First-principles data

[r2SCAN+rVV10] α-cristobalite SiO2(101) with 4.9 single silanols per nm², band of the antisymmetric Hf-Cl stretch of Cl bonded to Hf (one mode per cell) at the reacting site after the step Ta-O-H* + HfCl4 → Ta-O-HfCl3* + HCl (earlier: TaCl5 binds at O-H and loses Cl as HCl, then H2O replaces the grafted group's Cl with OH, releasing HCl (four times)), 1.6 nm² cell (remark: the product may have lower forms; less sure, as it couples to atoms that were held): proportion of the band due to the named motion = 53 %